Calculations on dissociative electron capture by gaseous IrOBr4 to give IrOBr3 + Br⁻ with B2GP-PLYP-D3(BJ)//ωB97X-D3(BJ) (remark: not checked against measurements) yield a thermochemical threshold energy at 0 K of -2.38 eV.